At the r2SCAN+D4 level, a Te_As center (site 2 of 3) in Ga4Al2PAs5 (R3, No. 146) (1 in 20) shows an energy of substitution of 1.29 eV.
At the r²SCAN level, a Mn_Fe center in FePt2Cu intermetallic (Pmmm, No. 47) (1 in 8) shows an energy of substitution of -0.88 eV.
According to mBEEF, an Ag_V center in CV2 (P-3m1, No. 164) (1 in 18) (remark: doubtful: it includes the strain energy of another functional's geometry) has an energy of substitution of 3.63 eV.
At the PBEsol level, Ir substituting for Ge in orthorhombic MgGeN2 (Pna21) (1 in 8) (remark: doubtful: two programs disagree under PBEsol) shows an energy of substitution of 5.00 eV.